Calculated properties

[DFT (r2SCAN)] an extra Li atom in amorphous TiSi2O6, charge +1, mean over cells' lowest sites (remark: a learned potential made the glass): QB(Li) = 0.92 e, net magnetic moment (spin) = 0.0 μ_B
[DFT (r2SCAN)] Li interstitial in a-HfAl2O5, q = +1, cell-to-cell mean (remark: a learned potential made the glass): Bader charge of Li at the start of migration = 0.90 e, total magnetic moment in the initial state of migration = 0.0 μ_B, first-neighbor distance of Li at the starting point of the migration path = 1.86 Å, E_strain of the glass (initial state of migration) = 0.39 eV
[DFT (r2SCAN)] hexagonal vanadium(III) nitride (VN) in P-6m2, #187, vacancy-mediated migration of lithium, V-site substitutional–vacancy pair, vacancy also on the V site (remark: a structure wasn't relaxed in its final electronic state): net atomic charge of Li from Bader analysis, lowest-energy state = 0.87 e, μ(Li) in the lowest-energy state = 0 μ_B, relaxation volume Ω_rel of the lowest-energy state = -2.0 Å3, nearest lithium-nitrogen separation in the lowest-energy state = 2.04 Å, nearest lithium-vanadium separation in the lowest-energy state = 2.58 Å
[DFT (r2SCAN)] hexagonal niobium(III) nitride (NbN) in P-6m2, #187, interstitial lithium (Li_i) diffusion: net atomic charge of Li from Bader analysis, lowest-energy state = 0.76 e, μ(Li) in the lowest-energy state = 0 μ_B, relaxation volume Ω_rel of the lowest-energy state = 6.3 Å3, nearest lithium-nitrogen separation in the lowest-energy state = 1.75 Å